According to RPBE//rev-vdW-DF2, decomposition of adsorbed Ir(CH₂CHCH₂)(CO)₂ to adsorbed Ir(CO)₂ and adsorbed CH₂CHCH₂ on the Ir(100) surface (remark: this method puts whole depositions too far uphill) has a ΔE of reaction with adsorbates at infinite separation of -0.48 eV.

At the r2SCAN+rVV10 level, the reaction Sr-O + H2 → Sr-H + H-O of one molecule with one Sr-O bond in amorphous-phase SrTiO₃ (at one 2.54 Å bond picked for a low transition state, with the attacked Sr bonded to 7 O, and the leaving O to 1 Ti and 3 Sr at angles of 100°, 104° and 146° to the bond) (remark: this method missed its lab check on reaction energies; a learned potential made the glass; other bonds change too; the search is unsure in glasses with a metal; reducing the cations instead may be far more favourable; the attacked bond doesn't fully break) shows a ΔE_rxn (vs. free molecule + empty glass, negative = favourable) of 0.23 eV.

According to r2SCAN+rVV10//rev-vdW-DF2, the reaction Zr(MeCp)2(CH3)* → Zr(MeCp)2* + CH3* on Si-terminated ZrSi2(021) (axes c < a < b) (remark: this method puts whole depositions too far uphill) has a ΔE of reaction with adsorbates at infinite separation of -1.22 eV.

According to RPBE//r2SCAN+rVV10, the ligand transfer O* + BBr3 → O-BBr2* + Br*, which hands Br to a top Zr atom (originally bonded to 6 O) on bare monoclinic ZrO2(-111) (1.33 nm² cell) (remark: not checked against measurements; the ligand ends on another atom) has a reaction energy from the separated reactants to the product of -1.73 eV.